Calculated properties

r2SCAN gives silicon at a Σ5 (001) twist boundary in body-centered cubic molybdenum (Mo-site substitution, solute areal density 2.01 nm⁻²) a shortest Si–Mo interatomic distance of 2.51 Å, a Bader charge on the silicon solute of -0.60 e and a grain boundary expansion relative to the clean boundary, measured along the boundary normal of -0.02 Å.